{"formula": "Au2PtLa3", "sg": "Immm, No. 71", "xc": "DFT-r2SCAN", "energy of the lowest plasmon mode [eV]": 2.80, "spectral width of the transmission window above the plasmon [eV]": 0.00}
{"formula": "In7Sn2", "sg": "P-31m", "xc": "DFT-r2SCAN", "energy of the lowest plasmon mode [eV]": 11.47, "spectral width of the hyperbolic regime [eV]": 0.00}
{"formula": "Ni2Mo4C", "sg": "Fd-3m, No. 227", "xc": "DFT-r2SCAN", "energy of the lowest plasmon mode [eV]": 23.04}
{"formula": "Am2O2Cl", "sg": "P-3m1, No. 164", "xc": "DFT-r2SCAN", "energy of the lowest plasmon mode [eV]": 13.29, "spectral width of the hyperbolic regime [eV]": 0.00}